DFT results

PBEsol on HSE06 geometries run on nitrided SiO2 on Si0.75Ge0.25(110) strained to Si, Si dangling bond (backed by two Si and one Ge) (charge -1; 0.6 Å into the Si0.75Ge0.25 from the interface; nearest its centre are Si at 0.0 Å, Si at 2.4 Å and Si at 2.4 Å) in a stack (remark: atoms' shifts narrowly missed their lab check; one small model of the interface) finished: change in Si 2p binding energy on introducing the defect (initial-state model, 2-atom average at 3.8 Å from the defect centre) = -0.36 eV, change in Si 2p binding energy on introducing the defect (initial-state model, 3-atom average at 3.9 Å from the defect centre) = -0.32 eV, change in O 1s binding energy on introducing the defect (initial-state model, 3-atom average at 4.0 Å from the defect centre) = -0.32 eV, initial-state shift in the 2p binding energy of one silicon atom caused by the defect centered 4.0 Å away = -0.36 eV, initial-state shift in the 2p binding energy of one silicon atom caused by the defect centered 4.2 Å away = -0.39 eV
harmonic transition-state theory on r²SCAN+rVV10//rev-vdW-DF2 run on reaction Ni(dmap)2* → Ni(dmap)* + dmap* on Al/Ni-terminated NiAl(110) precovered with 1.2 dmap per nm², 1.64 nm² cell, dmap: 1-dimethylamino-2-propoxide (remark: the same calculation in rev-vdW-DF2 missed its lab check on clean surfaces' barriers; the layer has a lower arrangement that the search missed; the search may have missed a lower arrangement of the layer; may be too fast, as any rise to the separated fragments isn't counted; DFT didn't follow the whole path) finished: log10(k_1/s⁻¹), forward step, T = 200 °C = 12.6, log10(k_1/s⁻¹), forward step, T = 300 °C = 12.7, log10(k_1/s⁻¹), forward step, T = 400 °C = 12.9